{"compound": "FeBa3O5", "space_group": "Fmmm", "method": "r2SCAN+U", "D(EF) [per eV per atom]": 0.28}
{"compound": "LiSbPo2", "space_group": "C2/c", "method": "r2SCAN+rVV10", "D(EF) [per eV per atom]": 0.12}